formula, symmetry, case, method, remark, result
ordered Ba0.5Sr0.5Si2(110) surface, No. 20, 13.3 Å thick layer, PBE, -, work function 3.4 eV
FeRu, P4/mmm, "(110) surface, 3.6 Å film", PBEsol, doubtful, theoretical band gap 0.0 eV
HfSnSi2O8, I-4m2, "neutral O vacancy (2-fold site), 36-atom cell", HSE06@PBE, doubtful, theoretical widest gap near the Fermi level 1.901 eV
RbLaCl4, No. 166, -, PBE, -, volume 33 Å³ per atom
ordered Hf0.75Zr0.25N, No. 221, "neutral N vacancy (next to 4 Hf and 2 Zr), 32-atom simulation cell", LDA, -, density of states within about 0.4 eV of the Fermi level 0.325 states/eV per atom
Sn4S4TeSe3, -, sheet, SevenNet-l3i5 (machine-learned potential), -, energy of formation -0.3 eV per atom
NiCu2Al3, -, "(10-10) film, about 7 Å thick ({211} on the underlying cubic axes), with Co for the outermost Al", PBE, -, theoretical band gap 0.0 eV
TiAs(11-20) surface, No. 194, 7.3 Å thick layer, PBE, -, density of states within about 0.2 eV of the Fermi level 0.845 states/eV per atom
PbCdSTe(11-20) surface, No. 160, 8.5 Å thick layer, RPBE, doubtful: it includes the strain energy of another functional's geometry, surface energy 0.0 J/m²
HfSi5N8, No. 82, "neutral N vacancy (next to 2 Si), 28-atom simulation cell, with respect to the elemental phases", r2SCAN, -, defect formation energy 3.3 eV
GeGa2Te4, -, "neutral Te vacancy (next to 6 Ga) in a sheet, 28-atom cell", PBE, -, density of states within about 0.4 eV of the Fermi level 0.268 states/eV per atom
WTe2, -, atomically thin sheet, HSEsol, -, electron affinity 3.6 eV